{"formula": "monoclinic ZrO2", "sg": "P21/c", "case": "Ir on Zr's site, net spin 1 μB at charge 0 and 0 μB at charge -1", "xc": "hybrid DFT (HSE06)", "remark": "such energies were too low in their lab check", "vertical luminescence energy for conduction-band electron capture, initial defect charge 0 [eV]": 1.87, "E_abs for electron photoemission to the conduction band from q = -1 (vertical) [eV]": 3.51}
{"formula": "monoclinic HfO2", "case": "complex of a Lu-on-Hf substitution and a Lu-on-Hf substitution, total magnetization (μB): 1 for q = -1, 0 for q = -2, metastable minimum for q = -2", "xc": "HISS", "remark": "one charge is never the lowest (negative U); the pair isn't bound at some charges; such values missed their lab check", "vertical luminescence energy for conduction-band electron capture, initial defect charge -1 [eV]": 3.65, "E_abs for electron photoemission to the conduction band from q = -2 (vertical) [eV]": 6.39}
{"formula": "beta-Si3N4", "case": "Tc-on-Si substitution, net magnetization 1 μB (q = +2), 2 μB (q = +1)", "xc": "DFT (r2SCAN)", "remark": "one charge would lose its carrier to a band; such energies were too low in their lab check", "vertical luminescence energy for conduction-band electron capture, initial defect charge +2 [eV]": 4.49, "Franck-Condon photoionization energy for hole release from charge +2 [eV]": 0.50}
{"formula": "diamond cubic Si", "sg": "Fd-3m", "case": "Pt on Si's site next to interstitial Li, net spin 0 μB at charge +1 and 1 μB at charge 0", "xc": "DFT (r2SCAN)", "remark": "the spin is unsure; such energies were too low in their lab check", "vertical luminescence energy for conduction-band electron capture, initial defect charge +1 [eV]": 0.37, "E_abs for electron photoemission to the conduction band from q = 0 (vertical) [eV]": 0.53, "E_em for hole capture at q = 0 (vertical, if radiative) [eV]": 0.24, "Franck-Condon photoionization energy for hole release from charge +1 [eV]": 0.40}
{"formula": "hexagonal GaN", "case": "complex of an Al-on-Ga substitution and a Li-on-Ga substitution, net magnetization 2 μB (q = 0), 1 μB (q = -1)", "xc": "HISS", "remark": "such values missed their lab check", "vertical luminescence energy for conduction-band electron capture, initial defect charge 0 [eV]": 2.19, "E_abs for electron photoemission to the conduction band from q = -1 (vertical) [eV]": 3.82, "E_em for hole capture at q = -1 (vertical, if radiative) [eV]": 0.24, "Franck-Condon photoionization energy for hole release from charge 0 [eV]": 1.87}
{"formula": "β-Ga2O3", "sg": "C2/m", "case": "S on O's site next to a vacancy of Ga, on the Ga site with 4 O neighbours at a mean 1.84 Å and the O site with 3 Ga neighbours at a mean 1.91 Å, net spin 1 μB at charge -2 and 0 μB at charge -3", "xc": "DD-r2SCAN", "remark": "one charge is never the lowest (negative U); the host also self-traps holes; such values missed their lab check", "E_em for hole capture at q = -3 (vertical, if radiative) [eV]": 2.67, "Franck-Condon photoionization energy for hole release from charge -2 [eV]": 4.74}
{"formula": "ordered Hf0.5Zr0.5O2", "sg": "Pc", "case": "complex of a Si-on-Hf substitution and an O vacancy, O position, neighbour shell 2 Hf + 1 Zr averaging 2.11 Å, spin moment 1 μB at q = -1, 0 μB at q = -2", "xc": "DFT (r2SCAN)", "remark": "it has rearranged away from the named sites; the host also self-traps holes; such energies were too low in their lab check", "E_em for hole capture at q = -2 (vertical, if radiative) [eV]": 3.10}
{"formula": "zinc-blende SiC", "case": "Ag-on-Si substitution, net magnetization 3 μB (q = 0), 2 μB (q = -1)", "xc": "hybrid DFT (HSE06)", "remark": "the spin is unsure; such energies were too low in their lab check", "vertical luminescence energy for conduction-band electron capture, initial defect charge 0 [eV]": 0.38, "E_abs for electron photoemission to the conduction band from q = -1 (vertical) [eV]": 0.88, "E_em for hole capture at q = -1 (vertical, if radiative) [eV]": 1.34, "Franck-Condon photoionization energy for hole release from charge 0 [eV]": 1.85}